1. SiSbSe<sub>3</sub>, atomically thin sheet: HISS+SOC computed largest energy gap near the Fermi level 1.809 eV, computed energy of the lowest unoccupied state relative to the highest occupied state 1.809 eV
2. hexagonal Ni<sub>5</sub>Pd [P-62m], Ag-on-Ni substitution (Ag<sub>Ni</sub>) (next to 9 Ni and 3 Pd), substituted fraction x = 1/30: GGA-PBEsol density of states N(E) averaged over approximately E<sub>F</sub> ± 0.4 eV 1.586 states/eV per atom, electron spin polarization in an energy window around E<sub>F</sub> -71.37 %, M<sub>tot</sub> per cell 21.69 μ_B, max. atomic spin moment m<sub>s</sub> 0.737 μ_B